DFT results

Crystal, Symmetry, Functional, Compression modulus [GPa]
Zn4NiS5, No. 5, r²SCAN, 77
Zr2ON2, No. 73, r²SCAN, 216
AgGaSi2P4, No. 121, r²SCAN+rVV10, 97
Nb4SiSb2, I4/mcm, r²SCAN, 131